Calculated properties

According to GGA-PBEsol, Fe on the Si site in Mg2SnSiO6 in R3, rhombohedral (substituted fraction x = 1/4) has a net spin moment of the cell of 2 μB and a largest spin moment on one atom of 1.726 μB. According to r²SCAN, Cu substituting for Ag in NaAg2 in P6/mmm (1 in 18) has a substitution energy of 0.56 eV. At the rSCAN level, Br on the Se site in SiSe2 in C2/c, monoclinic (substituted fraction x = 1/24) shows a net spin moment of the cell of 1 μB and a largest spin moment on one atom of 0.133 μB. At the MACE-MPA-0 (machine-learned potential) level, a (100)-oriented surface of CeNi2GaAs in I4mm, tetragonal (8.1 Å slab) shows a surface energy of 1.15 J/m².